[HSE06 ΔSCF on r2SCAN+rVV10 geometries] monoclinic HfO₂(1̄11) hydroxylated to 2.3 bridged and 2.3 terminal OH groups/nm², surface Hf atom (bonded to 6 O, and to O of the adsorbate; 1.9 Å below the adsorbate-free surface's top heavy atom) beside the adsorbed product of the step O-Hf(NEt2)3* + H2O → O-Hf(NEt2)2(OH)* + HNEt2 (earlier: Hf(NEt2)4 binds at O-H and loses NEt2 as HNEt2), coverage 0.76 per nm² (remark: its lab check passed, but had no case like this; its calibration, in a metal, may not carry over; the product may have lower forms; less sure for a transition metal in a compound): Hf 4f7/2 core-electron binding energy (CEBE) from the adsorbate-free substrate's vacuum level on a scale anchored to one measured line = 21.31 eV